GGA-PBE gives a two-dimensional crystal of ordered Sn₀.₅Ge₀.₅S (ε_yy = +1.5%, other strain components zero, y in-plane and ⊥ shortest lattice vector) a conduction band minimum below the vacuum level of 3.86 eV.

DFT-LDA predicts that a two-dimensional crystal of In1 S1 has a conduction band minimum below the vacuum level of 4.66 eV.

DFT-LDA gives a two-dimensional crystal of Cl6 Co1 Cr1 a conduction band minimum below the vacuum level of 5.45 eV.

GGA-PBE gives a two-dimensional crystal of Cd1 Se2 Sn1 (remark: doubtful) a conduction band minimum below the vacuum level of 3.88 eV.

GGA-PBE predicts that a two-dimensional crystal of Sb2 Se2 Sn1 Te2 (+0.8% uniaxial strain along the shortest lattice vector) (remark: doubtful) has a conduction band minimum below the vacuum level of 4.41 eV.

GGA-PBEsol gives a two-dimensional crystal of Hf1 S1 Se1 a conduction band minimum below the vacuum level of 5.06 eV.

HSE06@PBE gives a two-dimensional crystal of Sb2 Te3 (-1.6% uniaxial strain along the shortest lattice vector) a conduction band minimum below the vacuum level of 4.08 eV.

RPBE gives a sheet of ZrTiSeS3O2 (+4% biaxial strain in its plane) (remark: doubtful) a conduction band minimum below the vacuum level of 4.55 eV.

GGA-PBE predicts that a sheet of ZnAu2SiS4 has a conduction band minimum below the vacuum level of 3.59 eV.

HSE gives a two-dimensional crystal of S4 Se2 Sn3 a conduction band minimum below the vacuum level of 4.92 eV.

HSE gives a two-dimensional crystal of Pt1 Se2 a conduction band minimum below the vacuum level of 4.20 eV.

GGA-PBE gives a two-dimensional crystal of Ag1 I2 In1 (+1.6% uniaxial strain along the shortest lattice vector) a conduction band minimum below the vacuum level of 3.45 eV.